Calculated properties

HSE06 run on AgHg2GaSe2S2 in Fmm2 finished: mean atomic volume = 25.5 Å³ per atom
rVV10 run on ZrSn2Se6 in P-31m, nanosheet, 1 layer finished: E_vac − E_CBM = 6.01 eV